crystal  space group  theory  heat of formation [eV/atom]
orthorhombic AuAg14As  Amm2  r²SCAN  0.02
YTi  Pbcm  r²SCAN  0.09
rhombohedral Hg2LiRbCl6  R-3  r2SCAN+rVV10  -1.37
Sr2Pt3AuBi4  P-4m2  r2SCAN+rVV10  -0.57
La2RuRh3Si4  P-4m2  r²SCAN  -1.09
Mg2NiRuAs2  Ibam  r²SCAN  -0.46
trigonal Cu2TiP2  P-3m1  r²SCAN  -0.60
tetragonal MgNaAsO4  I-4  r²SCAN  -2.08
CsAg(NO3)2  C2/m  r²SCAN  -0.69
monoclinic niobium trisulfide (NbS3)  P21/c  r2SCAN+rVV10  -0.95
cubic Ag6Sr12Ba  Im-3  r²SCAN  -0.15
Ag3ZrTe4  P-43m  r2SCAN+rVV10  -0.36